{"compound": "CuLaCaSSe2", "space_group": "Cmcm", "method": "WC", "average volume per atom [Å3/atom]": 23.0}